{"compound": "Sr2BiTaO6", "space_group": "C2/m", "method": "r2SCAN shifted to the HSE06 gap + spin-orbit coupling", "onset of direct absorption at 1 per μm [eV]": 3.06, "calculated onset above band gap [eV]": 0.21, "onset of direct absorption at 10 per μm [eV]": 3.45, "direct absorption at 589 nm [per μm]": 0.00, "efficiency of an ideal solar cell 0.5 μm thick by direct absorption [%]": 3.7}
{"compound": "monoclinic NaHS₃", "space_group": "No. 4", "method": "r2SCAN shifted to the HSE06 gap", "onset of direct absorption at 1 per μm [eV]": 2.90, "calculated onset above band gap [eV]": 0.15, "onset of direct absorption at 10 per μm [eV]": 3.51, "direct absorption at 589 nm [per μm]": 0.00, "efficiency of an ideal solar cell 0.5 μm thick by direct absorption [%]": 5.3}
{"compound": "thortveitite-type In2Ge2O7", "space_group": "C2/m", "method": "r2SCAN shifted to the HSE06 gap", "onset of direct absorption at 1 per μm [eV]": 3.97, "calculated onset above band gap [eV]": 0.11, "onset of direct absorption at 10 per μm [eV]": 5.13, "direct absorption at 589 nm [per μm]": 0.00, "efficiency of an ideal solar cell 0.5 μm thick by direct absorption [%]": 0.1}
{"compound": "triclinic K₂BiHCl₆", "space_group": "No. 1", "method": "r2SCAN shifted to the HSE06 gap + spin-orbit coupling", "onset of direct absorption at 1 per μm [eV]": 3.92, "calculated onset above band gap [eV]": 0.03, "onset of direct absorption at 10 per μm [eV]": 3.97, "direct absorption at 589 nm [per μm]": 0.00, "efficiency of an ideal solar cell 0.5 μm thick by direct absorption [%]": 0.1}